With DFT (PBE), we obtain for SiGeO4 (P21/c) a harmonic mean of the directional hole effective masses of 1.332 m0.
With r2SCAN meta-GGA, we obtain for ScGaSi2O7 (C2, no. 5) a harmonic mean of the directional hole effective masses of 2.160 m0, an arithmetic mean of the Voigt and Reuss shear moduli of 77.69 GPa, a modulus of elasticity (Hill average) of 203.6 GPa, a Hill-averaged Poisson ratio of 0.310 and a vL (polycrystal) of 8.466 km/s.
With DFT-LDA, we obtain for InGaS2 (P63mc) (+3% biaxial strain in the (0001) plane) a harmonic mean of the directional hole effective masses of 0.193 m0.
With DFT (PBEsol), we obtain for TaNbO5 (P2/m, no. 10) (+1.2% biaxial strain in the (001) plane) (remark: doubtful) a harmonic mean of the directional hole effective masses of 5.396 m0.
Calculations on GeSi3 (Pmm2) (at 3 GPa) with DFT-LDA (remark: doubtful: the gap is so narrow that the bands may be inverted) yield a harmonic mean of the directional hole effective masses of 0.188 m0.
Calculations on HfSn3S8 (R-3m, no. 166) (-1.5% uniaxial strain along [1-100]) with mBJ yield a harmonic mean of the directional hole effective masses of 1.173 m0.
In experiments on SiC (6H, P63mc), the hole mass is 1 m_e (single overall value). Calculations on 21R-SiC with GFN1-xTB (tight binding) yield a harmonic mean of the directional hole effective masses of 0.922 m0.
Calculations on Rb2Au2Hf2PN3 (Fmm2, no. 42) with vdW-DF-cx yield a harmonic mean of the directional hole effective masses of 0.485 m0.
Calculations on ordered Sb2S1.5Se1.5 (Pmc21, no. 26) with PBEsol+D3 yield a harmonic mean of the directional hole effective masses of 0.586 m0.
With DFT (PBEsol), we obtain for GeHf5N8 (F-43m, no. 216) (remark: doubtful) a harmonic mean of the directional hole effective masses of 0.642 m0.
Calculations on 4H-GeC (P63mc, no. 186) (+2% biaxial strain in the (0001) plane, other dimensions held) with LDA+SOC yield a harmonic mean of the directional hole effective masses of 0.394 m0.
With r2SCAN meta-GGA, we obtain for HfGeO4 (Pmn21) a harmonic mean of the directional hole effective masses of 1.740 m0.
With DFT-LDA, we obtain for MgS (P63mc, no. 186) (+2% biaxial strain in the (0001) plane) a harmonic mean of the directional hole effective masses of 0.628 m0, an energy difference ΔE with respect to the unstrained lattice of 5.240 meV/atom and an average of the two in-plane principal stresses (tension taken as positive) of 1.852 GPa.
With PBE+D3(BJ), we obtain for ordered W0.25Mo0.75S2 (P-6m2, no. 187) (+1.5% uniaxial strain along [11-20], other dimensions held) a harmonic mean of the directional hole effective masses of 0.686 m0, an energy difference ΔE with respect to the unstrained lattice of 2.704 meV/atom and a stress along the uniaxial loading direction (positive for tension) of 3.430 GPa.
Calculations on GaAlO3 (Cm, no. 8) (-0.75% biaxial strain in the (100) plane) with DFT (PBE) yield a harmonic mean of the directional hole effective masses of 3.247 m0.
Calculations on KLiTa2O6 (R32, no. 155) with DFT (PBE) yield a harmonic mean of the directional hole effective masses of 2.173 m0.
With DFT (PBE), we obtain for ordered Cs0.5Li1.5S (P-3m1, no. 164) (+1% biaxial strain in the (0001) plane) a harmonic mean of the directional hole effective masses of 2.840 m0.
With DFT (PBE), we obtain for Ca3ZnO4 (Pm-3m, no. 221) (remark: doubtful) a harmonic mean of the directional hole effective masses of 1.121 m0.
With DFT (PBEsol), we obtain for ordered ZnS0.625Se0.375 (P3m1, no. 156) (+2% biaxial strain in the (0001) plane) a harmonic mean of the directional hole effective masses of 0.395 m0, an energy difference ΔE with respect to the unstrained lattice of 6.707 meV/atom and an average of the two in-plane principal stresses (tension taken as positive) of 2.738 GPa.
With DFT (PBE), we obtain for SnSiC2 (P3m1) (P3m1 order with 38% unlike pairs) a harmonic mean of the directional hole effective masses of 0.512 m0 and a total-energy difference E − E(ordered P63mc) of 8.621 meV/atom.
Calculations on AlVO4 (I41/a, no. 88) with PBE+U yield a harmonic mean of the directional hole effective masses of 1.454 m0.
Calculations on MgZn2O3 (R3, no. 146) (at 15 GPa) with DFT (PBE) yield a harmonic mean of the directional hole effective masses of 0.784 m0.
With TPSS, we obtain for ordered Ba0.5Sr0.5F2 (P4/mmm, no. 123) (remark: doubtful) a harmonic mean of the directional hole effective masses of 3.106 m0.
Calculations on Y2Sc2InN5 (Cm, no. 8) with revPBE yield a harmonic mean of the directional hole effective masses of 0.459 m0.